First-principles data

Calculations on a regular Ge-Ge bond near the interface of nitrided GeO2 on Ge(001) (1.1 Å into the Ge from interface 2, at a site bonded to 3 Ge + 1 N) with HSE06 (remark: one site in one model; its rebonding leaves an atom further out short of a bond; this method missed its lab check) yield an effective correlation energy U (charge +1) of -1.37 eV.